Computed values

Compound & Symmetry & System & Functional & Result \\
\hline
NbSiO$_{4}$ & No. 62 & - & r2SCAN & B$_{0}$ 133 GPa \\
Cu$_{2}$ZnIn$_{2}$S$_{5}$ & No. 20 & - & r2SCAN+rVV10 & calculated density 4.69 g/cm³; energy above the convex hull of competing phases 3 meV atom⁻¹; crystal binding energy relative to isolated atoms 3.75 eV per atom \\
Ta$_{2}$Pd$_{3}$Se$_{8}$ & No. 55 & - & r2SCAN+rVV10 & G 20 GPa; Young's modulus 51 GPa \\
Hf$_{4}$NbN$_{5}$ & No. 166 & - & r2SCAN & G 155 GPa; Young's modulus 392 GPa \\
Sc$_{2}$AsS & No. 194 & (10-10) facet & r2SCAN & electron work function 3.63 eV \\
Fe3NiAs4 & Pm & (10-1) surface & RPBE & E$_{ad}$ of O using RPBE 0.38 eV; RPBE adsorption energy of CO -1.18 eV; RPBE adsorption energy difference ΔE_O − ΔE_CO 1.56 eV \\
B & Pnnm & Mg on B's site & r2SCAN, against HSE06's band edges & E$_{C}$ − E$_{D}$ 0.56 eV; min(E$_{T}$ − E$_{V}$, E$_{C}$ − E$_{T}$) for the deepest defect level 0.84 eV \\
CdSe$_{2}$O$_{5}$ & No. 15 & (22-1) facet & r2SCAN+rVV10 & surface energy σ 0.39 J/m^2 \\
Sc2Zn16Ge & R3m & (11-20) surface & r2SCAN & surface energy σ 1.03 J/m^2 \\
beta-gallium sesquiselenide & - & (010) facet, atoms: as cut & r2SCAN+rVV10 & semi-local DFT ionization potential (IP) 5.50 eV; electron affinity E$_{ea}$ calculated with a semilocal XC functional 3.87 eV \\
Bi$_{14}$CrO$_{24}$ & No. 1 & - & r2SCAN+rVV10 & cell volume per atom 16.4 Å³/atom \\
Ca4MnF10 & I4/m & - & r2SCAN+U & G 40 GPa; Young's modulus 105 GPa \\
BiZn$_{8}$Ga$_{15}$Ge$_{8}$N$_{32}$ & No. 82 & - & r2SCANh & net magnetization 0.00 μB/atom \\
Nb$_{5}$Ge$_{3}$ & No. 140 & - & r2SCAN & E$_{form}$ of the lowest-energy stoichiometric antisite pair 3.65 eV \\
Ba$_{2}$Cu$_{2}$HfSe$_{5}$ & No. 12 & - & HSE06 & theoretical band gap E$_{g}$ 0.87 eV \\
PbBi$_{2}$O$_{6}$ & No. 136 & (110) facet & r2SCAN & surface energy σ 0.44 J/m^2 \\
tellurium pentoxide & No. 4 & - & HSE06 & theoretical band gap E$_{g}$ 3.21 eV \\
Ag$_{2}$BeSiS$_{4}$ & No. 82 & (100) facet & RPBE & E$_{ad}$ of C using RPBE 3.75 eV \\
MgSb2Te4 & R-3m & - & HSE06 with spin-orbit coupling where it matters, at 300 K & HSE06 hole DOS mass 0.29 mₑ \\
Mo$_{9}$Ni$_{7}$P$_{6}$ & No. 2 & - & r2SCAN & B$_{0}$ 260 GPa \\
MnFeCo$_{6}$ & No. 38 & C interstitial defect (C$_{i}$) & r2SCAN & C binding energy (one added atom) -1.63 eV; V(host + one C atom) − V(host) 6.3 Å3; ΔM$_{tot}$ of the cell on adding one C atom -1.62 μB \\
Nb$_{2}$Mo$_{2}$C$_{3}$ & No. 12 & - & PBEsol & E$_{f}$ -0.42 eV per atom \\
Sr$_{2}$RhTaO$_{6}$ & No. 87 & - & G0W0 from r2SCAN & theoretical minimum direct gap minus fundamental gap from G0W0, excluding exciton binding 0.01 eV \\
Cu7Ge & Fm-3m & (100) surface & r2SCAN & surface energy σ 1.51 J/m^2 \\